Simulation summary

| Formula | System | Functional | Remark | Result |
|---|---|---|---|---|
| amorphous SiO2 with a surface OH concentration of 4.1 per nm² | reaction O-SiH(NMe2)2* + H2O → O-SiH(NMe2)(OH)* + HNMe2 (co-reactant's ligand exchange; following O-H* + SiH(NMe2)3 → O-SiH(NMe2)2* + HNMe2; the grafted Si is bonded to one O of the surface), 1.45 nm² cell | r2SCAN+rVV10 | this method missed its lab check on barriers; a higher saddle may lie on the way; one patch of a glass that a learned potential made | Ea from the adsorbed state 0.43 eV; ΔETS with reactants at infinite separation as reference -0.12 eV; overall reaction barrier, maximum energy rise from any state to a subsequent state, including product desorption 0.43 eV |
| H-covered Si(001)-2×1, strained by −1.5% in its plane | reaction PH3(g) + H* → PH2* + H2(g) (exchange with a surface group; the two bonds swap partners) at a surface Si atom, 2.29 nm² cell | HSE06-D3(BJ)//r2SCAN+rVV10 | not checked against measurements | Ea from the adsorbed state 2.15 eV; ΔETS with reactants at infinite separation as reference 1.86 eV; reverse barrier height with respect to the products in their adsorbed state 2.27 eV; overall reaction barrier, maximum energy rise from any state to a subsequent state, including product desorption 2.15 eV |